[DFT (r2SCAN)] Pt8Mg in No. 139: bulk modulus = 243 GPa
[DFT (r2SCAN)] Zn2SeS in P3m1: electron mass (in the ab plane) = 0.19 m_e, electron mass (along c) = 0.17 m_e